InGaZnO4 (amorphous), Zn atom (bonded to 5 O; 2.34 Å from the defect) at interstitial H (charge +1; as a hydroxyl; nearest metals Zn at 2.3 Å, Ga at 2.4 Å, Zn at 2.8 Å, In at 3.0 Å and Ga at 3.1 Å) by LAK on r2SCAN geometries (remark: such values missed their lab check; a learned potential made the glass; the structure isn't a minimum in HSE06; includes a lasting rearrangement of the glass) → ⁶⁷Zn quadrupole coupling constant (C_Q) -12.3 MHz